Formula  Space group  Case  Theory  Result
Sr2CaLaIr  #123  -  r²SCAN  lattice constant a 6.067 angstrom; unit-cell parameter c 5.507 angstrom
BeAg2SiSe4  #82  Mn_Ag (site 1 of 2), x_Mn = 25%  r²SCAN  lattice constant a 5.829 angstrom; unit-cell parameter c 10.50 angstrom; average nearest-neighbor distance at the 4-coordinate dopant site 2.530 angstrom; volume change per atom -0.231 %
LaAg2Al2  #139  -  r²SCAN  lattice constant a 4.536 angstrom; unit-cell parameter c 10.46 angstrom
Sc2InN3  Pmmm  Al substituting for In, 1 in 4  r²SCAN  lattice constant a 3.188 angstrom; b-axis lattice constant 4.521 angstrom; unit-cell parameter c 9.537 angstrom; average nearest-neighbor distance at the 6-coordinate dopant site 2.140 angstrom; volume change per atom -3.043 %
delafossite KCeS2  -  Ba_Ce, substituted fraction x = 1/7  GGA-PBEsol  lattice constant a 4.199 angstrom; unit-cell parameter c 21.69 angstrom; average nearest-neighbor distance at the 6-coordinate dopant site 3.060 angstrom; volume change per atom 2.469 %
MgInSnBi  P4mm  -  r²SCAN  lattice constant a 3.462 angstrom; unit-cell parameter c 8.990 angstrom; ρ_calc 7.196 g/cm^3; average nearest-neighbor distance 3.209 angstrom; minimum distance between any two atoms 3.134 angstrom
L12 AuCu3  Pm-3m  Si substituting for Cu, 1 in 24  r²SCAN  lattice constant a 3.738 angstrom; average nearest-neighbor distance at the 12-coordinate dopant site 2.639 angstrom; volume change per atom 0.127 %
Nb4BSi  #124  -  r²SCAN  lattice constant a 5.990 angstrom; unit-cell parameter c 5.016 angstrom